DFT results

1. HfWSi (Pnma, no. 62), neutral W vacancy, 24-atom simulation cell: DFT (r2SCAN) mean outward NN displacement Δr around the defect -0.058 Å, maximum host-atom displacement 0.140 Å